Within r2SCAN, zinc on the mercury site (Zn<sub>Hg</sub>) in AgHg<sub>2</sub>AlTe<sub>4</sub> (I-42m) (sublattice concentration 1/8) is found to have a computed widest gap in the density of states around E<sub>F</sub> of 0.595 eV and a computed energy gap between occupied and unoccupied states of 0.595 eV.
Within N12, the (100) surface plane of ordered LaP<sub>0.8</sub>As<sub>0.2</sub> (Immm) (slab thickness = 8.5 Å) is found to have an E<sub>vac</sub> − E<sub>CBM</sub> of 2.70 eV.
Sc3GaAlN5 (Imm2) was studied in SevenNet-l3i5 (machine-learned potential) (remark: without LO-TO splitting), where its highest-frequency Γ mode without LO–TO splitting equals 697 cm^-1.
Within PBEsol, the (11-20) surface of Hf3C2 (R-3m) (6.5 Å film) is found to have a D(E) averaged from about 0.2 eV below to about 0.2 eV above E<sub>F</sub> of 0.737 states/eV per atom.
Within WC, Al<sub>2</sub>Ga<sub>3</sub>N<sub>3</sub>As<sub>2</sub> (C2) is found to have a computed band-gap energy of 1.10 eV.
Within PBEsol+DMFT, NbVS<sub>5</sub> (P2<sub>1</sub>/m) is found to have a largest paramagnetic-state d-shell local moment at long times of 0.620 Bohr magnetons and a largest instantaneous d-shell magnetic moment of 1.880 Bohr magnetons.
When MgSe (Fm-3m) is measured, the refractive index is 2.48 (halite type, at 589 nm). Within HSE06, NaCl-type magnesium selenide is found to have an optical absorption threshold at 10 per micron of 4.592 eV, a R(589 nm) of 18.51 %, a refractive index at a wavelength of 589 nm of 2.510, an optical extinction coefficient at a wavelength of 589 nm of 0.000, a refractive index at a wavelength of 193 nm of 3.011 and an optical extinction coefficient at a wavelength of 193 nm of 2.826.
A neutral Cd vacancy in MgCdZnS3 (Cm) (36-atom cell) was studied in r2SCAN+rVV10, where its M<sub>tot</sub> per cell equals 2 Bohr magnetons and its largest atomic spin magnetic moment equals 0.359 Bohr magnetons.